Simulation summary

r2SCAN+rVV10 gives the band of the antisymmetric deformation of CH3 bonded to N (the lower in wavenumber of 2 such; 2 modes per cell) at the reacting site after the step O-H* + O-Hf(NEtMe)3* → (O)2Hf(NEtMe)2* + HNEtMe (earlier: Hf(NEtMe)4 binds at O-H and loses NEtMe as HNEtMe) on a-SiO₂ surface at a coverage of 4.1 OH/nm² (A_cell = 1.5 nm²) (remark: such values missed their lab check in r2SCAN+rVV10; one small patch, and a learned potential made the glass; the product may have lower forms) a harmonic wavenumber of the band's lowest mode of 1446 cm-1, a harmonic wavenumber of the band's highest mode of 1458 cm-1, a harmonic wavenumber (as seen by a field normal to the surface) of 1458 cm-1 and a harmonic wavenumber (as seen by a field parallel to the surface) of 1452 cm-1.
r2SCAN+rVV10 predicts that the band of the bend of GeH bonded to three Si (2 modes per cell) at the reacting site after the step AsH3(g) → AsH2* + H* (at neighbouring atoms of two dimers in one row (bare Ge and bare Ge)) on bare silicon (001) surface with a 2×1 reconstruction (A_cell = 2.4 nm²) (remark: the product may have lower forms) has a harmonic wavenumber of the band's lowest mode of 541 cm-1 and a harmonic wavenumber of the band's highest mode of 563 cm-1.